Computed values

With CHGNet 0.3.0 (machine-learned potential), we obtain for CoNiTi2O6 in R3 (remark: not the ground state) an atomic volume of 10.5 Å3/atom.